DFT results

r2SCAN+rVV10 gives BaNiGa [P63/mmc] a volume of 24.8 Å^3/atom.
SG4 predicts that CsHNaP [P3m1, No. 156] (at 1 GPa) has a wavenumber of the lowest-lying optical phonon at the Brillouin zone centre (negative if imaginary) of 98.05 cm-1, a direction-averaged optical dielectric constant of 5.014 and a long-wavelength refractive index n∞ averaged over polarisation directions of 2.239.